Computed values

With r2SCAN meta-GGA, we obtain for an O vacancy near the interface of amorphous HfO2 on amorphous In3GaZn2O8 (6.4 Å into the amorphous In3GaZn2O8 from interface 1, at a site bonded to 1 Ga + 2 In + 1 Zn) (remark: one site in one model; one charge is only metastable; not converged with the cell's size; a lower structure may be missing; the same calculation in HSE06 missed its lab check) a transition level above valence band of amorphous In3GaZn2O8 (+2/+1) of 2.63 eV.